First-principles data

compound  space group  system  method  distance between the Ti-N neighbours that the load stretches most (at 12.5% tensile strain) [Å]  distance between the Ti-N neighbours that the load stretches most (at 15% tensile strain) [Å]  distance between the Ti-N neighbours that the load stretches most (at 17.5% tensile strain) [Å]
TiN (titanium(III) nitride)  #225  relaxed [111] tensile loading at a fixed hydrostatic pressure of 8 GPa, with the pressurized crystal as the stress and strain reference  r²SCAN  2.154  2.169  2.184